When ReGaSi [P4/nmm, tetragonal] is calculated with r2SCAN meta-GGA, the shear modulus is 171 GPa and the Young's modulus is 408 GPa. We ran HSE06 hybrid DFT on Bi2ZrO4F2 [I4/mmm] and found that its formation energy is -2.3 eV/atom. When the (011) surface of TcBr3 [Pmmn] is calculated with r2SCAN+rVV10, the surface energy is 0.1 J/m2. When the (0001) surface plane of Ca3Cu2Zn2Sb4 [P-3m1, trigonal] is calculated with r2SCAN meta-GGA, the ionization potential is 4.1 eV. When Nb2ReB2 [P4/mbm, tetragonal] is calculated with DFT (PBEsol), the volume is 12 Å³/atom. We ran r2SCAN, with independent particles on Ba2OsIr3B4 [P-4m2] and found that its film's extinction coefficient k at 248 nm is 1.52 and its film's refractive index n at 248 nm is 2.44. When tetragonal platinum(II) sulfide is calculated with r2SCAN meta-GGA, the formation energy is -0.5 eV/atom. As measured, it has a formation enthalpy of -0.423 eV/atom (cooperite). When NiAs-type scandium monotelluride [P63/mmc, hexagonal] is calculated with r2SCAN+rVV10, the bulk modulus is 70 GPa. We ran DFT (PBEsol) on Pd5Au2O8 [P21/c] and found that its shear modulus is 33 GPa and its Young's modulus is 90 GPa. We ran DD-r2SCANH with spin-orbit coupling on Ca2Nb2O7 [Cc] and found that its excess of the least direct gap over the band gap by DD-r2SCANH is 0.01 eV. When Mg2IrAg [Fm-3m, cubic] is calculated with r2SCAN meta-GGA, the shear modulus is 32 GPa and the Young's modulus is 88 GPa. We ran r2SCAN+rVV10 on TeSeO4 [P42/m, tetragonal] and found that its formation energy is -0.9 eV/atom. We ran r2SCAN+U on CuPtO2 [Pmna, orthorhombic] (temperature: 300) and found that its share of the heat-carrying phonons' scattering that is by four-phonon collisions at 300 K by the Boltzmann equation in r2SCAN+U is 14.0 %, its free path beyond which half of the heat is carried at 300 K by the Boltzmann equation in r2SCAN+U is 198.0 nm and its rise in the lattice thermal conductivity in r2SCAN+U at 300 K with one isotope of each element is 2.3 %. When the (001) surface plane of Zn2SnON2 [I-4m2, tetragonal] is calculated with r2SCAN meta-GGA, the surface energy is 1.7 J/m2. We ran r2SCAN meta-GGA on FeBe4B [R3m, rhombohedral] and found that its density is 3.77 g/cm³, its energy above competing phases is 66 meV/atom and its states at Fermi level is 0.34 per eV per atom. We ran r2SCAN meta-GGA on Hf3Cu4Si2 [P-62m, hexagonal] and found that its volume is 15 Å³/atom.